First-principles data

At the LAK on r²SCAN geometries level, an O atom (bonded to 1 In and 2 Ga at 1.82 to 2.29 Å) in a-InGaZnO4 model prepared by cooling at 3 K/ps (pristine, quenched model 8) (remark: such values missed their lab check; a learned potential made the glass) shows a ¹⁷O quadrupole coupling C_Q (eQV_zz/h) of 4.18 MHz.
According to ωB97M-V//r²SCAN+rVV10, the reaction Ge2H6(g) + H* → GeH3* + GeH4(g) (exchange with a surface group; the molecule's Ge atom gives one of its own H atoms to the leaving group, and takes the surface's) at a surface Ge atom on H-covered Ge(110) (1.36 nm² cell) (remark: not checked against measurements) has an adsorption energy before reaction, E(adsorbed) − E(separated) of -0.31 eV, an overall reaction energy, from separated reactants to separated products of -0.25 eV, an E(adsorbed products) − E(separated reactants), before desorption of -0.43 eV and an energy needed to release the adsorbed product into the gas phase of 0.18 eV.
At the CCSD(T)//ωB97X-D3(BJ) level, the gas-phase dissociative electron attachment e⁻ + In(OiPr) → In⁻ + OiPr (remark: not checked against measurements; an atom's spin-orbit lowering may be too small) shows a thermochemical onset at 0 K of 3.27 eV.
According to r²SCAN with half a core hole, an O atom (neighbours Ga at 1.82 Å (which has 4 O), In at 2.06 Å (5 O), In at 2.15 Å (5 O)) in a-InGaZnO (In:Ga:Zn = 4:2:3) (no defects, quench #4, broadening = 1 eV, energy calibrated to expt. ZnO peak) (remark: such values missed their lab check; a learned potential made the glass) has a photon energy at which the O K-edge absorption cross section first reaches 0.25 Mb of 531.71 eV, an intensity-weighted mean energy of the O K-edge absorption (528–548 eV) of 539.07 eV, an O K-edge NEXAFS peak position (1st of 3) of 536.0 eV, an O K-edge NEXAFS peak energy (2nd peak out of 3) of 538.0 eV and a position of the 3rd of 3 oxygen K-edge X-ray absorption peaks of 542.3 eV.
According to r2SCAN, interstitial N in α-quartz SiO2 (P3221) (in its lowest form at each charge) (remark: not checked against measurements) has a relaxation volume of the defect with charge 0 of 12.1 Å3.
According to r²SCAN+rVV10, an inhibitor layer of butyltrihydroxysilane (bound by Si(nBu)(OH)3 + OH* → SiC4H11O3* + H2O) on amorphous Al2O3 with 7.2 OH/nm² (in-plane cell area 1.11 nm², areal density of 0.9 molecules/nm²) (remark: one patch of a glass that a learned potential made; sensitive to the site; the slab has a lower form) has a covered area fraction (van der Waals spheres) of 0.36, a largest gap diameter of 6.9 angstrom and an average elevation of the molecules' outermost atoms above the surface of 3.1 angstrom.
At the r²SCAN-D4//ωB97X-D3(BJ) level, the gas-phase abstraction AlF3 + SiCl3 → AlF2 + SiCl3F (remark: the same calculation in ωB97M-V missed its lab check on activation energies; a lower saddle may exist) shows a ΔH‡(298 K) relative to separated reactants on the doublet surface of 7.0 kJ mol⁻¹.
According to r²SCAN-D4//ωB97X-D3(BJ), the gas-phase reaction Si(CH3)3(OCH3) + Si(OH)3(Si(OH)3) → Si(CH3)3(Si(OH)3) + Si(OH)3(OCH3) (second reactant: a molecular model of an oxygen vacancy, which is an Si-Si bond; surface modeled: silica) (remark: not checked against measurements) has an activation enthalpy at 298 K relative to the separated reactants on the singlet surface of 132.8 kJ mol⁻¹.